| formula | symmetry | case | theory | remark | result |
|---|---|---|---|---|---|
| alpha-cristobalite SiO₂ (101) surface carrying 4.9 × 10¹⁴ single silanols/cm² | - | band of the bend of OH bonded to Hf (mixed with the Hf-O stretch of OH bonded to Hf; bend of OH bonded to Hf and Si; one mode per cell) at the reacting site after the step Hf-O-H* + SiCl4 → Hf-O-SiCl3* + HCl (earlier: HfCl4 binds at O-H and loses Cl as HCl, then H2O replaces the grafted group's Cl with OH, releasing HCl (three times)), 1.6 nm² cell | DFT-PBEsol | such values missed their lab check in r2SCAN+rVV10; the product may have lower forms; less sure, as it couples to atoms that were held | harmonic wavenumber 534 cm-1 |
| clean Si(100)-p(2×2) with buckled dimers | - | band of the antisymmetric deformation of CH3 bonded to Si (6 modes per cell) at the reacting site after the step SiMe3Cl → SiMe3* + Cl*, 1.2 nm² cell | r2SCAN+rVV10 | the product may have lower forms | harmonic wavenumber (intensity-weighted mean) 1435 cm-1; harmonic wavenumber with D in place of H 1036 cm-1 |
| gaseous ReCl2⁺ | - | quintet, cation of: rhenium dichloride | ωB97X-D3(BJ) | - | harmonic wavenumber (mode 1 of 3 in ascending order) 93 cm-1; harmonic wavenumber (mode 2 of 3 in ascending order) 475 cm-1; harmonic wavenumber (mode 3 of 3 in ascending order) 484 cm-1 |
| hydroxylated monoclinic HfO2(-111), with 2.3 terminal OH and 2.3 bridging OH per nm² | - | band of the rock of CH3 bonded to Si (the highest in wavenumber of 3 such; 3 modes per cell) at the reacting site after the step O-H* + SiMe3Cl → O-SiMe3* + HCl, 1.3 nm² cell | DFT-PBEsol | such values missed their lab check in r2SCAN+rVV10; the product may have lower forms | harmonic wavenumber (intensity-weighted mean) 826 cm-1 |
| a-Al₂O₃ surface at a coverage of 7.2 OH/nm² | - | band of the symmetric Si-C stretch of CH3 bonded to Si (mixed with the motion of the slab's own bonds; rock of CH3 bonded to Si; one mode per cell) at the reacting site after the step O-H* + SiMe3(NMe2) → O-SiMe3* + HNMe2, 1.1 nm² cell | r2SCAN+rVV10 | such values missed their lab check in r2SCAN+rVV10; one small patch, and a learned potential made the glass; the product may have lower forms | harmonic wavenumber 653 cm-1; harmonic wavenumber with D in place of H 583 cm-1 |
| (0001) face of beta-Si₃N₄ carrying 6.0 NH₂ sites and 6.0 NH sites per nm² | - | band of the antisymmetric Si-N stretch of NH bonded to two Si (mixed with the bend of NH bonded to two Si; one mode per cell) at the reacting site before the step N-H* + MoF6 → N-MoF5* + HF, 1.5 nm² cell | r2SCAN+rVV10 | such values missed their lab check in r2SCAN+rVV10; less sure, as it couples to atoms that were held | harmonic wavenumber 948 cm-1 |
| otherwise H-covered 4H-SiC(000-1) with bilayer steps | - | band of the antisymmetric Si-H stretch of SiH3 bonded to Si (one mode per cell) at the reacting site after the step SiH4(g) → SiH3* + H* (at an atom of a step's edge and the lower terrace's nearest (bare Si and bare C); with very narrow terraces), 2.6 nm² cell | DFT-PBEsol | the product may have lower forms | harmonic wavenumber 2131 cm-1 |
| uncovered (0001) face of ruthenium | - | band of the skeletal bend at N bonded to two C and two Ru (mixed with the rock of CH3 bonded to N; symmetric Ru-N stretch of N bonded to two C and two Ru; the highest in wavenumber of 3 such; one mode per cell) at the reacting site before the step NMe2* + H* → HNMe2 (earlier: HNMe2 dissociates at a bond to H), 1.0 nm² cell | DFT-PBEsol | such values missed their lab check in r2SCAN+rVV10 | harmonic wavenumber 501 cm-1 |
| gaseous PO2Cl | - | name: chlorodioxophosphorus | ωB97X-D3(BJ) | - | harmonic wavenumber (mode 1 of 6 in ascending order) 309 cm-1; harmonic wavenumber (mode 2 of 6 in ascending order) 405 cm-1; harmonic wavenumber (mode 3 of 6 in ascending order) 407 cm-1; harmonic wavenumber (mode 4 of 6 in ascending order) 610 cm-1; harmonic wavenumber (mode 5 of 6 in ascending order) 1198 cm-1; harmonic wavenumber (mode 6 of 6 in ascending order) 1505 cm-1 |
| otherwise hydrogen-terminated Ge(110) surface | - | band of the antisymmetric deformation of CH3 bonded to Si (2 modes per cell) at the reacting site after the step SiH3CH3(g) → SiH2CH3* + H* (at two bonded surface atoms (bare Ge and bare Ge)), 1.4 nm² cell | DFT-PBEsol | the product may have lower forms | harmonic wavenumber (intensity-weighted mean) 1375 cm-1 |
| AlN(10-10), with one NH2 on each top Al and one H on each top N | - | band of the rock of CH3 bonded to N (mixed with the rock of CH3 bonded to C; skeletal bend at N bonded to two C and Hf; the 3rd highest in wavenumber of 3 such; one mode per cell) at the reacting site after the step N-H* + Hf(NEtMe)4 → N-Hf(NEtMe)3* + HNEtMe, 0.9 nm² cell | DFT-PBEsol | the product may have lower forms | harmonic wavenumber 541 cm-1 |
| wurtzite gallium nitride | - | Li interstitial adjacent to a Li-on-Ga substitution, charge -1, Cs symmetry, local vibrational mode: the highest of 9 found about its light atoms | HSE06 at r2SCAN's lattice | further local modes may be missing | harmonic wavenumber 804 cm-1 |
| gaseous BF(OH)⁻ | - | singlet, anion of: fluoro(hydroxo)boron | ωB97X-D3(BJ) | - | harmonic wavenumber (mode 1 of 6 in ascending order) 500 cm-1; harmonic wavenumber (mode 2 of 6 in ascending order) 561 cm-1; harmonic wavenumber (mode 3 of 6 in ascending order) 900 cm-1; harmonic wavenumber (mode 4 of 6 in ascending order) 1060 cm-1; harmonic wavenumber (mode 5 of 6 in ascending order) 1093 cm-1; harmonic wavenumber (mode 6 of 6 in ascending order) 3912 cm-1 |
| wurtzite zinc oxide | - | O self-interstitial, charge 0, C1 but nearly Cs symmetry, local vibrational mode: the 3rd highest of 4, an asymmetric Zn-O-Zn stretch | PBEsol at r2SCAN's lattice | its lab check passed, but had no case like this; may lie within the host's longitudinal optical band | harmonic wavenumber 580 cm-1 |
| beta-gallium oxide | No. 12 | Si-on-Ga substitution, charge +1, at a 4-fold site of Ga, Cs symmetry, local vibrational mode: the 3rd highest of 4 | HSE06 at r2SCAN's lattice | its lab check passed, but had no case like this; may lie within the host's longitudinal optical band | harmonic wavenumber 864 cm-1 |
| gaseous SiF2I | - | name: difluoroiodosilyl radical | ωB97X-D3(BJ) | - | harmonic wavenumber (mode 1 of 6 in ascending order) 164 cm-1; harmonic wavenumber (mode 2 of 6 in ascending order) 196 cm-1; harmonic wavenumber (mode 3 of 6 in ascending order) 331 cm-1; harmonic wavenumber (mode 4 of 6 in ascending order) 408 cm-1; harmonic wavenumber (mode 5 of 6 in ascending order) 864 cm-1; harmonic wavenumber (mode 6 of 6 in ascending order) 933 cm-1 |